Q: What does DFT-r2SCAN give for rhombohedral AlInN<sub>2</sub> in R3m?
A: The lowest zone-center optical phonon frequency (negative if imaginary) is 64.48 1/cm.

Task: estimate the DFT-PBEsol result for tetragonal Cs<sub>2</sub>Sr<sub>2</sub>PBi in P4mm.
Answer: lowest zone-center optical phonon frequency (negative if imaginary) 24.22 1/cm

Task: estimate the DFT-HSE06 result for 1T-PtTe<sub>2</sub> (-1% uniaxial strain along [11-20]).
Answer: lowest zone-center optical phonon frequency (negative if imaginary) 115.9 1/cm

Q: What does DFT-r2SCAN give for Sr4TeSe3 in R-3m?
A: The lowest zone-center optical phonon frequency (negative if imaginary) is 56.81 1/cm, the average high-frequency dielectric constant is 4.889, the zero-frequency electronic refractive index (directional average) is 2.211 and the double refraction (n<sub>e</sub> − n<sub>o</sub>) is -0.007.